First-principles data

formula	space group	case	method	remark	substitution energy [eV]
arsenopyrite iron arsenide sulfide	-	Sn replacing As, 1 in every 12 substituted	SevenNet-0 (machine-learned potential)	-	0.66
Si2SnGe	Pmm2	In substituting for Si (next to 4 Sn), 1 in 12	DFT (r2SCAN)	-	0.57
YSc4N5	R-3m	C replacing N (site 2 of 3), 1 in every 15 substituted	DFT (PBE)	doubtful: it includes the strain energy of another functional's geometry	3.88
nickelous bromide (NiBr2)	-	S replacing Br in a sheet, 1 in every 24 substituted	DFT (r2SCAN)	-	1.77
Sn2Ge5Si5	Pm	Sb substituting for Si (site 3 of 5), 1 in 10	SCAN	doubtful: it includes the strain energy of another functional's geometry	0.61
moly disilicide (MoSi2)	Fmmm	Nb replacing Mo, doped at 1 in 9, biaxially strained by +0.75% in the (110) plane	DFT (PBE)	-	0.14
NbMoSSe3	P3m1	I replacing Se (site 1 of 3), 1 in every 12 substituted	PET-MAD-S 1.6 (machine-learned potential)	doubtful: it includes the strain energy of another functional's geometry	1.15
Si4Ge3Sn	P3m1	P replacing Ge (site 1 of 3), 1 in every 12 substituted	DFT (r2SCAN)	-	0.53
GeSi3C3Sn	P3m1	Al replacing Si (next to 3 C), 1 in every 12 substituted	DFT (PBEsol)	doubtful	-1.27
LaFeSi	P4/nmm	Ni replacing Fe, 1 in every 8 substituted	DFT (PBE)	-	-0.51
CdZnO2	R3m	F replacing O (next to 3 Cd and 1 Zn), 1 in every 14 substituted	SevenNet-0 (machine-learned potential)	-	-1.03
V3GeN	Cmcm	B substituting for N, 1 in 6	DFT (r2SCAN)	-	1.85